Calculated properties

crystal & system & theory & remark & NQCC C_Q for ¹⁷O [MHz] \\
\hline
InGaZnO$_4$ in a low-density amorphous state at 5.24 g/cm³ & O atom (bonded to 3 In and 1 Zn; 3.38 Å from the defect) at an O vacancy (charge 0; the missing O was bonded to 2 Ga and 1 Zn; nearest metals Ga at 1.5 Å, Ga at 1.6 Å, Zn at 1.9 Å, Zn at 3.1 Å and Ga at 3.7 Å) & HSE06 on r2SCAN geometries & such values missed their lab check; a learned potential made the glass; the sign means little, as η is near 1 & 2.74 \\